Calculated properties

* Br1 F1 N2 Ti2, isolated sheet, biaxial strain ε∥ = +1%: RPBE (remark: doubtful) CBM depth below vacuum 5.77 eV
* Mo1 Te2, isolated sheet: HSE06 CBM depth below vacuum 3.66 eV
* Ga1 S1, isolated sheet: PBE (remark: doubtful) CBM depth below vacuum 3.82 eV
* B2 H8 Mg1, isolated sheet: r2SCAN CBM depth below vacuum 2.80 eV
* MoSe2, sheet: PBEsol CBM depth below vacuum 3.78 eV
* Mg1 O2 Sn1, isolated sheet, +3% uniaxial strain along the shortest lattice vector, other dimensions fixed: HSEsol (remark: doubtful) CBM depth below vacuum 1.23 eV
* Ga1 In1 S1 Se1, isolated sheet, biaxial strain ε∥ = -1.5%: r2SCAN+D4 (remark: doubtful) CBM depth below vacuum 4.01 eV
* GeSSe, sheet, -1.5% biaxial strain in its plane: PBE (remark: doubtful) CBM depth below vacuum 5.82 eV
* Ca1 I8 Pb3, isolated sheet, biaxial strain ε∥ = +0.75%: PBE CBM depth below vacuum 3.79 eV
* Bi2 Ge1 Te4, isolated sheet: vdW-DF2 CBM depth below vacuum 4.67 eV
* Ge4 S3 Se1, isolated sheet, same cell size and shape as Sn4S3Se: HSE06 CBM depth below vacuum 3.73 eV
* Ga1 In1 Te2, isolated sheet: optB88-vdW (remark: doubtful) CBM depth below vacuum 4.09 eV
* Hf2 S2 Se4 Zr1, isolated sheet, uniaxial strain of +1.5% in the sheet plane, transverse to the shortest primitive vector: LDA (remark: doubtful) CBM depth below vacuum 5.19 eV
* Ga2SeS, sheet: PBEsol (remark: doubtful) CBM depth below vacuum 3.73 eV
* As2 S2 Se1, isolated sheet, biaxial strain ε∥ = -1%: HSE06 CBM depth below vacuum 3.40 eV
* Mo1 Se1 Te1, isolated sheet, uniaxially strained by -1.5% along a shortest lattice vector: LAK (remark: doubtful) CBM depth below vacuum 3.26 eV
* Sb2AsPS8, sheet: LDA CBM depth below vacuum 4.94 eV
* WSSe, sheet: LDA (remark: doubtful) CBM depth below vacuum 3.49 eV
* Ga2TeSe, sheet: LDA (remark: doubtful) CBM depth below vacuum 3.98 eV
* MoS2, sheet, on the lattice of MoSe2: PBE CBM depth below vacuum 4.93 eV
* Cr1 S2, isolated sheet: PBEsol CBM depth below vacuum 4.95 eV
* H2 O2 Zn1, isolated sheet: PBEsol+D3(BJ) CBM depth below vacuum 1.16 eV
* Pt1 S4 Se2 Sn2, isolated sheet, biaxial strain ε∥ = +0.8%: HSE06@PBE CBM depth below vacuum 4.67 eV
* Ge1 Sc2 Se2 Te2, isolated sheet: r2SCAN (remark: doubtful) CBM depth below vacuum 5.07 eV